Computed values

Y<sub>3</sub>S<sub>2</sub> [R-3m] by rev-vdW-DF2 => D(E) averaged from about 0.2 eV below to about 0.2 eV above E<sub>F</sub> 0.935 states/eV per atom
L12 zirconium trialuminide [Pm-3m], under 12 GPa by DFT (LDA) => D(E) averaged from about 0.2 eV below to about 0.2 eV above E<sub>F</sub> 0.414 states/eV per atom, average band velocity magnitude at E<sub>F</sub> 7.505 10⁵ m/s